Q: What does r2SCAN meta-GGA give for the P_F defect in rutile MgF2 [P42/mnm]?
A: The closest phosphorus–fluorine distance, charge state +1 is 1.78 Å, the off-centre displacement of the P atom at charge +1 is 0.83 Å, the closest phosphorus–magnesium distance, charge state -1 is 2.26 Å, the off-centre displacement of the P atom at charge -1 is 0.30 Å, the closest phosphorus–magnesium distance, charge state -2 is 2.31 Å and the off-centre displacement of the P atom at charge -2 is 1.12 Å.

Task: estimate the HSE06 hybrid DFT result for the P_F defect in cubic CaF2.
Answer: closest phosphorus–fluorine distance, charge state +1 1.74 Å, off-centre displacement of the P atom at charge +1 0.47 Å, closest phosphorus–fluorine distance, charge state 0 1.89 Å, off-centre displacement of the P atom at charge 0 0.40 Å, closest phosphorus–calcium distance, charge state -1 2.55 Å and off-centre displacement of the P atom at charge -1 0.00 Å